First-principles data

MgTiPt2 in P4/mmm by r2SCAN -> EFG Vzz (Mg) -0.06 ×10²¹ V/m², asymmetry parameter of the electric field gradient at Mg 0.00, modulus of the magnesium nuclear quadrupole coupling e²Qq/h 0.273 MHz, highest NQR transition frequency for Mg 0.082 MHz, EFG Vzz (Ti) 0.10 ×10²¹ V/m², asymmetry parameter of the electric field gradient at Ti 0.00
barytocalcite barium calcium carbonate by r2SCAN -> EFG Vzz (Ba) 5.32 ×10²¹ V/m², asymmetry parameter of the electric field gradient at Ba 0.85, modulus of the barium nuclear quadrupole coupling e²Qq/h 30.4 MHz, highest NQR transition frequency for Ba 16.9 MHz, EFG Vzz (Ca) 0.99 ×10²¹ V/m², asymmetry parameter of the electric field gradient at Ca 0.35
CuAu-ordered In0.5Al0.5As in P-4m2, no. 115 by r2SCAN+rVV10 -> EFG Vzz (In) -2.79 ×10²¹ V/m², asymmetry parameter of the electric field gradient at In 0.00, modulus of the indium nuclear quadrupole coupling e²Qq/h 52.0 MHz, highest NQR transition frequency for In 8.67 MHz, EFG Vzz (Al) 0.66 ×10²¹ V/m², asymmetry parameter of the electric field gradient at Al 0.00
SrPb2SnBr8 in P2/m, no. 10 by r2SCAN+rVV10 -> EFG Vzz (Sr) 1.70 ×10²¹ V/m², asymmetry parameter of the electric field gradient at Sr 0.91, modulus of the strontium nuclear quadrupole coupling e²Qq/h 12.5 MHz, highest NQR transition frequency for Sr 1.94 MHz, EFG Vzz (Pb) -4.60 ×10²¹ V/m², asymmetry parameter of the electric field gradient at Pb 0.70
La2YP2 in P4/mbm, no. 127 by r2SCAN+rVV10 -> EFG Vzz (La) -10.4 ×10²¹ V/m², asymmetry parameter of the electric field gradient at La 0.48, modulus of the lanthanum nuclear quadrupole coupling e²Qq/h 51.8 MHz, highest NQR transition frequency for La 10.8 MHz, EFG Vzz (Y) 0.50 ×10²¹ V/m², asymmetry parameter of the electric field gradient at Y 0.00
Tl2PbTe2 in R-3m, no. 166 by r2SCAN+rVV10 -> EFG Vzz (Tl) -0.82 ×10²¹ V/m², asymmetry parameter of the electric field gradient at Tl 0.12, EFG Vzz (Pb) 1.17 ×10²¹ V/m², asymmetry parameter of the electric field gradient at Pb 0.29, EFG Vzz (Te) -6.20 ×10²¹ V/m², asymmetry parameter of the electric field gradient at Te 0.02
BiSc2MoO8 in Cmmm by r2SCAN -> EFG Vzz (Bi) -36.7 ×10²¹ V/m², asymmetry parameter of the electric field gradient at Bi 0.52, modulus of the bismuth nuclear quadrupole coupling e²Qq/h 374 MHz, highest NQR transition frequency for Bi 61.0 MHz, EFG Vzz (Sc) -2.89 ×10²¹ V/m², asymmetry parameter of the electric field gradient at Sc 0.16
BeMnPaO5 in C2/c, no. 15 by r2SCAN+U -> EFG Vzz (Be) 0.083 ×10²¹ V/m², asymmetry parameter of the electric field gradient at Be 0.66, modulus of the beryllium nuclear quadrupole coupling e²Qq/h 0.106 MHz, highest NQR transition frequency for Be 0.056 MHz, EFG Vzz (Mn) 8.25 ×10²¹ V/m², asymmetry parameter of the electric field gradient at Mn 0.17
M-fergusonite samarium orthotantalate by r2SCAN -> EFG Vzz (Ta) -26.0 ×10²¹ V/m², asymmetry parameter of the electric field gradient at Ta 0.15, modulus of the tantalum nuclear quadrupole coupling e²Qq/h 1993 MHz, highest NQR transition frequency for Ta 426 MHz
Ca3In2Sn in Cmmm by r2SCAN -> EFG Vzz (In) -0.96 ×10²¹ V/m², asymmetry parameter of the electric field gradient at In 0.73, modulus of the indium nuclear quadrupole coupling e²Qq/h 17.9 MHz, highest NQR transition frequency for In 2.85 MHz, EFG Vzz (Sn) 12.3 ×10²¹ V/m², asymmetry parameter of the electric field gradient at Sn 0.10
Cs2PaSI5 in I4mm, no. 107 by r2SCAN+rVV10 -> EFG Vzz (S) -5.93 ×10²¹ V/m², asymmetry parameter of the electric field gradient at S 0.00, modulus of the sulfur nuclear quadrupole coupling e²Qq/h 9.95 MHz, highest NQR transition frequency for S 4.98 MHz
LaAt2Br in Cmcm, no. 63 by r2SCAN+rVV10 -> EFG Vzz (Br) -11.9 ×10²¹ V/m², asymmetry parameter of the electric field gradient at Br 0.11, modulus of the bromine nuclear quadrupole coupling e²Qq/h 89.0 MHz, highest NQR transition frequency for Br 44.6 MHz